DFT results

crystal  case  theory  remark  result
bare Mo(110)  reaction Ru(EtCp)2 → C14H17Ru* + H* (by C-H scission; Ru(EtCp)2 = bis(ethylcyclopentadienyl)ruthenium) at a full inhibitor layer of aniline (bound by aniline → C6H6N* + ½ H2; 2.6 per nm²), 1.54 nm² cell  optB88-vdW//r²SCAN+rVV10  not checked against measurements; an unconfirmed saddle  transition-state energy (relative to the separated reactants) 1.74 eV; activation barrier (from the adsorbed state) 2.63 eV; shift of the transition-state energy by the inhibitor (inhibited less uninhibited surface, each at its best site) 4.22 eV
gas-phase dissociative electron attachment e⁻ + NbEtCl4 → NbEtCl3 + Cl⁻  -  r²SCAN-D4//ωB97X-D3(BJ)  not checked against measurements  thermochemical threshold energy at 0 K -0.20 eV
amorphous SiO2 with 4.1 OH per nm²  band of the O-H stretch of weakly hydrogen-bonded OH bonded to Si (one mode per cell) at the reacting site before the step O-H* + O-Hf(NEtMe)3* → (O)2Hf(NEtMe)2* + HNEtMe (earlier: Hf(NEtMe)4 binds at O-H and loses NEtMe as HNEtMe), 1.5 nm² cell  rev-vdW-DF2  one small patch, and a learned potential made the glass  mean length of the stretching bonds 0.978 Å
amorphous Si₃N₄ with surface densities of 4.3 NH₂ and 4.3 NH per nm²  1-hexene adsorbed, supercell area of 1.16 nm²  transition-state theory on optB88-vdW//r²SCAN+rVV10  not checked against measurements; one patch of a glass that a learned potential made; the slab has a lower form  Arrhenius activation energy of molecular desorption (250 °C) 0.69 eV; log10 of the rate constant of molecular desorption in s⁻¹ (150 °C) 8.5; log10 of the rate constant of molecular desorption in s⁻¹ (250 °C) 10.1; log10 of the rate constant of molecular desorption in s⁻¹ (350 °C) 11.1; log10 of the rate constant of molecular desorption in s⁻¹ (450 °C) 11.9
Rh_3 cluster on NH₂/H-terminated Si(100)-(2×1) (one NH₂ and one H per dimer, all NH₂ on the same side of the dimer row)  putative global minimum, including any reaction with the surface  DFT-PBEsol  the same calculation in r2SCAN+rVV10 missed its lab check; may include a change of the surface itself; an atom lies within the surface; it reacts with the surface, and a lower structure may well be missing  binding energy per atom against isolated adatoms (positive if bound) 0.59 eV; energy per atom relative to the bulk metal 0.08 eV; binding energy per atom against free atoms (positive if bound) 6.60 eV
gas-phase reaction SiH2Et2 → SiHEt2 + H  -  CCSD(T)//PBE0-D3(BJ)  -  bond dissociation enthalpy at 298 K 390.3 kJ/mol
AlN (wurtzite), Hf content 12.5% of cation sites, compensating cation vacancies 4.17% of cation sites  fully relaxed, one Al₄₀Hf₆N₄₈ SQS, uniform switching through the layered hexagonal (P6_3/mmc) structure  r²SCAN+rVV10  -  volume per cation site (at the transition state) 20.62 Å³; c/a ratio (at the transition state) 1.286; calculated band gap (at the transition state) 2.9 eV
pseudomorphic Au on Ta(110)  2 monolayers  r²SCAN+rVV10  -  work function 4.90 eV; shortest distance from the first layer to substrate Ta 2.80 Å; Bader charge per atom of the first layer -0.41 e; magnitude of the top layer's Hirshfeld spin moment per atom 0.00 μB; top layer's d-band centre relative to the Fermi level -3.67 eV
Pca2_1 Hf₀.₅Zr₀.₅O₂(001) ferroelectric capacitor with Ir(001) electrodes under short-circuit boundary conditions  ferroelectric: ordered alloy, 8 cation layers, single domain, electrodes: FCC Ir strained to the ferroelectric, interfaces: abrupt, polarization reference: cubic fluorite  r²SCAN+rVV10  this method missed its lab check; the electrode is strained by up to 7.4%; an electrode reconstructed; includes any change in the interface's bonding  change in the electron barrier on polarization switching (pointing away from the electrode minus toward it) -0.48 eV; change in the electron barrier on polarization switching (pointing away from the electrode minus toward it, scaled to a thick film) -0.42 eV; effective screening length -0.034 Å
lone nickel atom on a free-standing one-layer 1H-MoS₂ membrane with a top-side S vacancy dimer  -  r²SCAN+rVV10  this method missed its lab check; the top is a crossing of two electronic states  energy relative to the free atom (at the transition state for passing through) -1.24 eV; energy relative to bulk Ni (at the transition state for passing through) 3.61 eV; energy relative to an adatom on the pristine sheet (at the transition state for passing through) 2.04 eV
N dopant at the O site of amorphous In-Zn-O with cation ratio In:Zn = 1:2  at an O site with original bond lengths of 1.92, 1.99 and 2.06 Å (Zn–O) and 2.28 Å (In–O)  HISS  a learned potential made the glass; not checked against measurements, and a related check on crystals missed; one site in one model  reaction energy of filling the O vacancy (negative if favourable) (from ½N2, charge 0 when empty and -1 when filled, Fermi level at the conduction band minimum) 0.27 eV; reaction energy of filling the O vacancy (negative if favourable) (from ½N2, charge +2 when empty and -1 when filled, Fermi level at the conduction band minimum) -0.02 eV
4H-SiC with SiO₂ films on its polar faces  added C atom (bonded to 1 H at 1.10 Å, 1 O at 1.47 Å and 2 Si at 1.84 to 1.97 Å; 1.0 Å into the amorphous SiO2 from the interface at the Si face (0001) of 4H-SiC) at interstitial C (charge 0; 1.0 Å into the amorphous SiO2 from the interface at the Si face (0001) of 4H-SiC) in a stack  DFT-HSE06  one small model of the interface; a bond of the stack has broken  intrinsic-atomic-orbital (IAO) charge of C (ground state) -0.56 e
subsurface interstitial O under the ferromagnetic Ni(111) surface  2.1 O atoms/nm², lowest-energy site 2.15–4.3 Å below the surface  BEEF-vdW on rescaled rev-vdW-DF2 geometries  the same calculation in rev-vdW-DF2 missed its lab check on pure metals  absorption energy (O taken from gaseous H2O minus H2, negative if exothermic) 2.91 eV; energy relative to O on the surface 2.81 eV
gaseous Ru(MeCp)  name: (methylcyclopentadienyl)ruthenium  PBE0-D3(BJ)//ωB97X-D3(BJ)  not checked against measurements  adiabatic ionization energy 5.54 eV; vertical electron affinity 0.47 eV
oxygen vacancy in amorphous mixed In–Zn oxide, metal ratio In:Zn = 1:3  simulation cell of 153 atoms, sample ID 3, Fermi level at the conduction band bottom, energies vs. ½O₂  HSE06 (relaxed in HSE06)  a learned potential made the glass; not checked against measurements; the highest saddle's energy is only estimated  lowest formation energy plus long-range migration barrier (charge +2) 3.34 eV
bare Ru(0001) surface  reaction C6H15O3Si* + H2 → Si(nPr)(OMe)3 + H* at a full inhibitor layer of trimethoxy(propyl)silane (bound by Si(nPr)(OMe)3 → SiC6H15O3* + ½ H2; 1.9 per nm²), supercell area of 1.57 nm²  rev-vdW-DF2//r²SCAN+rVV10  r2SCAN+rVV10 missed its lab check on layers' densities and losses; a barrierless path may exist; a higher saddle may lie on the way; the adsorbed molecule has a nearly broken bond; the reference surface relaxed to a lower form  activation barrier (from the adsorbed state) -0.01 eV